Calculations on the (101) surface of ScRh2In (space group P4/mmm) with r2SCAN meta-GGA yield a surface energy of 1.8 J/m². Calculations on a (0001) slab of Cu₂ThP₂ (space group P3̄m1) with r2SCAN meta-GGA yield a surface energy of 0.6 J/m². Calculations on a (001) slab of Sc₂YO₄ (space group Cmcm) with r2SCAN meta-GGA yield a surface energy of 1.4 J/m². Calculations on a (202̄1) slab of Al₃IrTa₂ (space group P6₃/mmc) with r2SCAN meta-GGA yield a surface energy of 2.2 J/m².